Compound	System	Functional	Remark	Width (standard deviation) of the distribution of initial-state 1s shifts over zinc atoms [eV]	Lowest Zn 1s core-electron binding energy (CEBE) shift from the site average in the initial-state picture [eV]	Highest initial-state Zn 1s core-level shift (CLS) with respect to the atoms' mean binding energy [eV]
underdense amorphous InGaZnO4 of density 5.53 g/cm³	24 Zn atoms, defect-free, melt-quenched sample 5	DFT-r2SCAN	not checked against measurements; a learned potential made the glass	0.34	-0.72	1.10